Simulation summary

wurtzite beryllium oxide [P6_3mc, No. 186], As incorporated on the O sublattice, uncharged, spin magnetic moment 1 μB
functional: r2SCAN
As-Be bond length (2 nearest Be atoms): 1.99 Å
k_stretch(As–Be) for the 2 nearest Be atoms: 11.4 eV/Å²
3rd shortest As–Be interatomic distance: 2.00 Å
As–Be stretching force constant for the 3rd nearest Be atom: 12.6 eV/Å²
As–Be distance (4th nearest Be atom): 2.08 Å
spring constant along the line from arsenic to the 4th closest beryllium atom: 8.0 eV/Å²